Calculated properties

Q: What does DFT-HSE06 give for Sn2ScZr5 [I4/mmm] (remark: doubtful: it includes the strain energy of another functional's geometry)?
A: The formation enthalpy is -0.4 eV per atom.

Q: What does r2SCAN+rVV10 give for Pt2Mo [Immm] (remark: doubtful: it includes the strain energy of another functional's geometry)?
A: The formation enthalpy is -0.4 eV per atom.

Q: What does DFT-r2SCAN give for Li2KAsBr6 [R-3] (remark: doubtful: it includes the strain energy of another functional's geometry)?
A: The formation enthalpy is -1.4 eV per atom.

Q: What does MS2 give for Al2Ga4PAs5 [R3] (remark: doubtful: it includes the strain energy of another functional's geometry)?
A: The formation enthalpy is -0.4 eV per atom.